DFT results

Within r2SCAN+rVV10, AgScSnSe4 in Imma, No. 74 is found to have a partial DOS of Ag 4d states at EF per eV and Ag atom of 0.019, a partial DOS of Sc 3d states at EF per eV and Sc atom of 0.003, a partial DOS of Sn 5s states at EF per eV and Sn atom of 0.002, a partial DOS of Sn 5p states at EF per eV and Sn atom of 0.001 and a partial DOS of Se 4p states at EF per eV and Se atom of 0.026. ScMnNiP2 in I-4m2, No. 119 was studied in r²SCAN, where its elastic constant C11 equals 233 GPa, its elastic constant C12 equals 75.0 GPa, its elastic constant C13 equals 93.1 GPa, its elastic constant C33 equals 216 GPa, its elastic constant C44 equals 53.3 GPa and its elastic constant C66 equals 69.8 GPa.